At the HSE level, a zinc atom occupying a lanthanum lattice site (Zn_La) in A-La2O3 (charge -2, spin 1/2, about Cs symmetry, nucleus: La with 7 O at 2.34 to 2.76 Å, 6.16 Å from the atom with the most spin) (remark: this charge is never the stable one; the isotropic part lacks core polarization) shows a ¹³⁹La isotropic hyperfine coupling constant of 30.5 MHz and a ¹³⁹La dipolar hyperfine term A_dip (A∥ = A_iso + 2A_dip) of 0.21 MHz.